First-principles data

HISS predicts that an O vacancy with added N near the interface of amorphous SiO2 on amorphous InGaZnO4 (2.2 Å into the amorphous InGaZnO4 from interface 2) (remark: one site in one model; the glass itself may hold the carrier; the same calculation in HSE06 missed its lab check) has a trap energy E_T − E_V for the 0/-1 transition, with respect to the a-InGaZnO4 valence band of 2.81 eV.